Computed values

At the r2SCAN+rVV10 level, the reaction Ge-Se + H2O → Ge-OH + H-Se of one molecule with one Ge-Se bond in amorphous phase of GeSe (at one 2.43 Å bond picked for a low transition state, with the attacked Ge bonded to 2 Se and 2 Ge, and the leaving Se to 2 Ge at an angle of 94° to the bond, at the transition state) (remark: a learned potential made the glass; the highest of 2 saddles) shows a partial charge of the attacked germanium from Bader analysis of 0.78 e, an AIM charge on the departing selenium atom of -0.38 e, a Bader charge on the O atom of the molecule of -1.25 e and a Bader charge q(H) of the transferred atom of 0.22 e. At the r2SCAN+rVV10 level, the reaction Ge-Se + H2S → Ge-SH + H-Se of one molecule with one Ge-Se bond in amorphous GeSe2 (at one 2.39 Å bond picked as typical, with the attacked Ge bonded to 4 Se, and the leaving Se to 2 Ge at an angle of 80° to the bond, at the transition state) (remark: a learned potential made the glass) shows a partial charge of the attacked germanium from Bader analysis of 1.04 e, an AIM charge on the departing selenium atom of -0.63 e, a Bader charge on the S atom of the molecule of -0.13 e and a Bader charge q(H) of the transferred atom of 0.14 e. According to r2SCAN+rVV10, the reaction Ge-O + HBr → Ge-Br + H-O of one molecule with one Ge-O bond in amorphous phase of GeO₂ (at one 1.74 Å Ge–O bond picked for a low product, with the attacked Ge bonded to 4 O, and the leaving O to 2 Ge at 136° to the bond, before the molecule arrives) (remark: a learned potential made the glass) has a partial charge of the attacked germanium from Bader analysis of 2.50 e and an AIM charge on the departing oxygen atom of -1.25 e.